DFT results

At the G₀W₀@r²SCAN level, tetragonal Fe<sub>5</sub>AlSi<sub>4</sub> (P4/mmm, no. 123) shows an inelastic lifetime τ of 2 eV electrons in the G0W0 approximation of 8.5 fs, an electron IMFP at 2 eV (G0W0) of 4.2 nm, an electron IMFP at 5 eV (G0W0) of 1.8 nm, a τ<sub>h</sub> at 2 eV (G₀W₀) of 5.9 fs and a hole IMFP at 2 eV (G0W0) of 0.9 nm.
At the G₀W₀@r²SCAN level, Ti3Pd2CuO (Fd-3m) (start: r²SCAN) shows an inelastic lifetime τ of 2 eV electrons in the G0W0 approximation of 2.3 fs, an electron IMFP at 2 eV (G0W0) of 0.2 nm, a τ<sub>h</sub> at 2 eV (G₀W₀) of 6.9 fs, a hole IMFP at 2 eV (G0W0) of 0.7 nm and an electron IMFP at 5 eV (G0W0) of 0.3 nm.
According to G₀W₀@r²SCAN, cubic PtGa<sub>4</sub> (Im-3m, no. 229) has an inelastic lifetime τ of 2 eV electrons in the G0W0 approximation of 5.3 fs, an electron IMFP at 2 eV (G0W0) of 5.5 nm and an electron IMFP at 5 eV (G0W0) of 2.1 nm.
According to G₀W₀@r²SCAN, cubic Y<sub>3</sub>Se<sub>4</sub> (Pm-3m, no. 221) (start: r²SCAN) has an inelastic lifetime τ of 2 eV electrons in the G0W0 approximation of 4.9 fs, an electron IMFP at 2 eV (G0W0) of 3.0 nm, a τ<sub>h</sub> at 2 eV (G₀W₀) of 17.3 fs, a hole IMFP at 2 eV (G0W0) of 6.8 nm and an electron IMFP at 5 eV (G0W0) of 1.1 nm.
At the G₀W₀@r²SCAN level, PbTaS3 (Pnma) (start: r²SCAN) shows an inelastic lifetime τ of 2 eV electrons in the G0W0 approximation of 2.7 fs, an electron IMFP at 2 eV (G0W0) of 0.5 nm, a τ<sub>h</sub> at 2 eV (G₀W₀) of 7.7 fs, a hole IMFP at 2 eV (G0W0) of 2.2 nm and an electron IMFP at 5 eV (G0W0) of 0.5 nm.
According to G₀W₀@r²SCAN, rhombohedral Y<sub>2</sub>TeSe (R-3m, no. 166) has an inelastic lifetime τ of 2 eV electrons in the G0W0 approximation of 4.3 fs, an electron IMFP at 2 eV (G0W0) of 2.0 nm, an electron IMFP at 5 eV (G0W0) of 0.6 nm, a τ<sub>h</sub> at 2 eV (G₀W₀) of 2.4 fs and a hole IMFP at 2 eV (G0W0) of 1.4 nm.
At the G₀W₀@r²SCAN level, tetragonal Ta<sub>5</sub>AlGe<sub>2</sub> (I4/mcm, no. 140) (start: r²SCAN) shows an inelastic lifetime τ of 2 eV electrons in the G0W0 approximation of 12.3 fs, an electron IMFP at 2 eV (G0W0) of 3.6 nm, a τ<sub>h</sub> at 2 eV (G₀W₀) of 12.0 fs, a hole IMFP at 2 eV (G0W0) of 1.9 nm and an electron IMFP at 5 eV (G0W0) of 0.6 nm.
At the G₀W₀@r²SCAN level, hexagonal MgCu<sub>2</sub>Ga (P6<sub>3</sub>/mmc, no. 194) shows an inelastic lifetime τ of 2 eV electrons in the G0W0 approximation of 15.3 fs, an electron IMFP at 2 eV (G0W0) of 12.7 nm, an electron IMFP at 5 eV (G0W0) of 3.3 nm, a τ<sub>h</sub> at 2 eV (G₀W₀) of 11.4 fs and a hole IMFP at 2 eV (G0W0) of 6.4 nm.
According to G₀W₀@r²SCAN, rhombohedral Pb<sub>2</sub>SnAs<sub>2</sub> (R-3m, no. 166) (start: r²SCAN) has an inelastic lifetime τ of 2 eV electrons in the G0W0 approximation of 10.5 fs, an electron IMFP at 2 eV (G0W0) of 13.2 nm, a τ<sub>h</sub> at 2 eV (G₀W₀) of 11.7 fs, a hole IMFP at 2 eV (G0W0) of 8.1 nm and an electron IMFP at 5 eV (G0W0) of 2.2 nm.
At the G₀W₀@r²SCAN level, trigonal Au<sub>4</sub>Cd<sub>3</sub>Zn (P-3m1, no. 164) shows an inelastic lifetime τ of 2 eV electrons in the G0W0 approximation of 16.3 fs, an electron IMFP at 2 eV (G0W0) of 16.7 nm, an electron IMFP at 5 eV (G0W0) of 3.8 nm, a τ<sub>h</sub> at 2 eV (G₀W₀) of 10.4 fs and a hole IMFP at 2 eV (G0W0) of 10.1 nm.
According to G₀W₀@r²SCAN, Ga2SiAs (P-4m2) has an inelastic lifetime τ of 2 eV electrons in the G0W0 approximation of 24.1 fs, an electron IMFP at 2 eV (G0W0) of 13.8 nm, an electron IMFP at 5 eV (G0W0) of 2.0 nm, a τ<sub>h</sub> at 2 eV (G₀W₀) of 3.1 fs and a hole IMFP at 2 eV (G0W0) of 1.9 nm.
At the G₀W₀@r²SCAN level, CrB-type YSi (Cmcm, no. 63) shows an inelastic lifetime τ of 2 eV electrons in the G0W0 approximation of 6.4 fs, an electron IMFP at 2 eV (G0W0) of 4.1 nm, an electron IMFP at 5 eV (G0W0) of 0.9 nm, a τ<sub>h</sub> at 2 eV (G₀W₀) of 7.7 fs and a hole IMFP at 2 eV (G0W0) of 1.9 nm.